| compound | case | theory | remark | result |
|---|---|---|---|---|
| loss of one H atom from adsorbed CH₃CH(CH₃)NH to the surface, forming CH₃CH(CH₃)N* and H*, on Al-terminated CuAl₂(001) (θ phase) | - | rev-vdW-DF2 | this method missed its lab check | activation barrier from the adsorbed reactant 1.21 eV |
| amorphous SiO₂ surface with an OH density of 4.1 nm⁻² | reaction O-H* + Ru(PhEt)(Et-chd) → O-Ru(PhEt)(Et-chd·H)* (Ru(PhEt)(Et-chd) = (1-ethyl-1,4-cyclohexadiene)(ethylbenzene)ruthenium) at a full inhibitor layer of acetic acid (bound by AcOH + OH* → C2H3O2* + H2O; 3.4 per nm²), 1.45 nm² cell | r²SCAN+rVV10 | a spectator ligand has slipped on or left its metal; an unconfirmed saddle; one patch of a glass that a learned potential made; the slab has a lower form | reacting H-C distance at the transition state 1.46 Å; reacting Ru-O distance at the transition state 2.72 Å; reacting O-H distance at the transition state 1.33 Å; reacting Ru-C distance at the transition state 2.24 Å |
| isolated neutral Ne–Os atom pair | lowest electronic state found, head-on collision, by centre-of-mass energy | scalar-relativistic ωB97M-V | not checked against measurements; lacks spin-orbit coupling, which matters here | distance of closest approach (at 1 eV) 2.141 Å; distance of closest approach (at 3 eV) 1.803 Å; distance of closest approach (at 10 eV) 1.479 Å; distance of closest approach (at 30 eV) 1.222 Å; distance of closest approach (at 100 eV) 0.955 Å |
| AlN(0001) face with θ_NH₂ = 3/4 and θ_NH₃ = 1/4 on the topmost Al sites | etch step *Al + *NH2 + HI(g) → *Al-I + NH3(g) (HI turning NH2 into NH3), 1.00 nm² cell | r²SCAN+rVV10 | not checked against measurements; a better way to the gas may need less; a higher saddle may lie on the way; other bonds change too; the polar slab has an unscreened field; the saddle covers only a later part of the step; the saddle may be that of another motion | overall barrier (largest rise from any state to a later one, desorption included) 2.09 eV |